Calculations on BaZnSe2 in P42/m with EV93 yield a mean electron effective mass of 0.37 electron masses.
With OFR2, we obtain for MgAl2SnO6 in R3 a mean electron effective mass of 0.37 electron masses.
Calculations on CaSr4S5 in I4/mmm with PBEsol (remark: doubtful) yield a mean electron effective mass of 0.40 electron masses.
Calculations on zirconium germanate (ZrGeO4) in P4/nbm with TASK yield a mean electron effective mass of 1.24 electron masses.